At the MS-B86bl level, AlAu₂CuTe₄ in Aem2 (remark: doubtful: it includes the strain energy of another functional's geometry) shows an enthalpy of formation of -0.2 eV/atom.
At the WC level, Si3Ge5 in R3m (remark: doubtful: it includes the strain energy of another functional's geometry) shows an enthalpy of formation of 0.0 eV/atom.
According to HSE06, Al₇As₇InSb in Cm has an enthalpy of formation of -0.6 eV/atom.
At the PBEsol level, Pb4SSeTe2 in C2/m shows an enthalpy of formation of -0.4 eV/atom.
When Ag2CdS4Sn (phase not stated) is measured, the formation enthalpy is -383.3 kJ/mol (298 K). According to SevenNet-l3i5 (machine-learned potential), Ag₂CdS₄Sn in Ama2 has an enthalpy of formation of -0.4 eV/atom.
At the SCAN level, PSiV in P4/nmm shows an enthalpy of formation of -0.5 eV/atom.
At the r2SCAN+rVV10 level, Ti3S5Se in R3 shows an enthalpy of formation of -1.5 eV/atom.
According to r²SCAN, C₂Mn₄PtV in Immm (remark: doubtful: it includes the strain energy of another functional's geometry) has an enthalpy of formation of 0.0 eV/atom.
According to SCAN, CaGeO₈Se₂ in R3̄m (remark: doubtful: it includes the strain energy of another functional's geometry) has an enthalpy of formation of -1.2 eV/atom.
According to BEEF-vdW, Ru₃ZnZr₈ in P4/mmm has an enthalpy of formation of -0.4 eV/atom.
According to PET-MAD-S 1.6 (machine-learned potential), AgInSr in P6̄2m has an enthalpy of formation of -0.4 eV/atom.
According to LAK, Hg₂O₈Pd₂Pt in C2/m has an enthalpy of formation of -0.6 eV/atom.
At the MACE-MPA-0 (machine-learned potential) level, As₃La₂PdRh₄ in P4̄m2 shows an enthalpy of formation of -0.9 eV/atom.
At the PET-OMat-S (machine-learned potential) level, Ga₃Mg₂Ni₂ in C2/m shows an enthalpy of formation of -0.4 eV/atom.
At the r²SCAN level, AlCa₄GaIr₂Pt₂ in C2 (remark: doubtful: it includes the strain energy of another functional's geometry) shows an enthalpy of formation of -0.9 eV/atom.
According to SCAN, BePbSe₄Zn₂ in P3m1 has an enthalpy of formation of -0.6 eV/atom.